DFT results

α-cristobalite SiO$_{2}$(101) surface with a coverage of 4.9 F/nm², etch step (*O)2SiF2 + CF3(g) → (*O)SiF2• + *OCF3 (CF3• breaking the Si-O back bond, from the O side; once the site has reacted with 1 HF), 1.63 nm² cell | r2SCAN+rVV10 (remark: other bonds change too) | outward dipole moment of the cell at the TS relative to the unreacted surface 0.25 e Å
(110) surface of germanium with every outermost atom terminated by a single fluorine atom, etch step (*Ge)(*GeF)2GeF + HF(g) → (*GeF)2GeF2 + *GeH (HF breaking the Ge-Ge back bond), 1.36 nm² cell | r2SCAN+rVV10 | outward dipole moment of the cell at the TS relative to the unreacted surface 0.32 e Å | Hirshfeld atomic charge q(F) of the reacting atom at the TS -0.08 e | Hirshfeld atomic charge q(H) of the reacting atom at the TS 0.15 e | μ$_{⊥}$(products adsorbed) − μ$_{⊥}$(initial surface) per cell, positive toward the vacuum 0.01 e Å